With N12, we obtain for In6AlGaAs2Sb6 (space group Cm) an energy of mixing from In3GaAsSb3 and In3AlAsSb3 in the R3m structure of 0.396 meV/atom.